First-principles data

Ni$_{2}$MnCo$_{2}$Fe$_{5}$ in P4/mmm by PBE → calculated electronic band gap 0.00 eV